When a nearest-neighbor Y$_\text{Zr}$–H$_\text{i}$ pair in ZrHfO$_4$ (space group Pc) (C1-symmetric defect in the 0 charge state, polar orthorhombic host with alternating hafnium and zirconium (001) planes) is calculated with PBEsol at r²SCAN's lattice, the H–O bond length at the defect is 0.990 Å and the d(H···O) from the defect H to the closest acceptor it faces is 2.016 Å.
We ran PBEsol at r²SCAN's lattice on a nearest-neighbor H$_\text{i}$–O$_\text{i}$ pair in m-HfO$_2$ (C1 geometry, q = -1) and found that its H–O bond length at the defect is 0.982 Å and its d(H···O) from the defect H to the closest acceptor it faces is 1.921 Å.
We ran HSE06 at r²SCAN's lattice on a nearest-neighbor B$_\text{Si}$–H$_\text{i}$ pair in sinoite (Si$_2$N$_2$O) (C1 geometry, q = 0) and found that its H–O bond length at the defect is 0.959 Å, its d(H···N) from the defect H to the closest acceptor it faces is 2.47 Å and its ⟨d(B–N)⟩ over 3 N neighbors of the defect B is 1.483 Å.
When H$_\text{i}$ in sapphire (Al$_2$O$_3$) (C1 geometry, q = +1) is calculated with DFT (r2SCAN), the H–O bond length at the defect is 0.997 Å, the d(H···O) from the defect H to the closest acceptor it faces is 1.719 Å and the total spin magnetic moment is 0 Bohr magnetons.
We ran DFT (r2SCAN) on a nearest-neighbor V$_\text{Zr}$–H$_\text{i}$ pair in monoclinic ZrO$_2$ (C1 geometry, q = -3) (remark: the structure may be metastable in r2SCAN) and found that its H–O bond length at the defect is 0.984 Å, its d(H···O) from the defect H to the closest acceptor it faces is 1.834 Å and its total spin magnetic moment is 0 Bohr magnetons.
When a nearest-neighbor Li$_\text{Zn}$–H$_\text{i}$ pair in ZnGaInO$_4$ (space group P2/m) (ordered rows of Ga and Zn, defect charge 0, C1 point symmetry) is calculated with RPBE at r²SCAN's lattice, the H–O bond length at the defect is 1.013 Å, the d(H···O) from the defect H to the closest acceptor it faces is 1.614 Å and the Li–H bond length at the defect is 1.799 Å.
When a nearest-neighbor Hf$_\text{Si}$–H$_\text{i}$ pair in quartz (SiO$_2$) (space group P3$_2$21) (C1 geometry, q = +1) is calculated with DFT (r2SCAN) (remark: further local modes may be missing), the H–O bond length at the defect is 0.994 Å, the d(H···O) from the defect H to the closest acceptor it faces is 1.92 Å and the total spin magnetic moment is 0 Bohr magnetons.
When interstitial H next to interstitial O in bixbyite In2O3 (space group Ia-3) (charge +1, C1 symmetry) is calculated with PBEsol at r²SCAN's lattice, the length of the shortest H–O bond at the defect center in a supercell of 80 lattice sites with single-k-point sampling is 1.066 Å, the r(H···O) (defect H to nearest acceptor it faces, 80-site cell, 1×1×1 k-mesh) is 1.388 Å and the oxygen–hydrogen bond length (2nd smallest at the defect) from a single-k-point calculation on a 80-site supercell is 1.388 Å.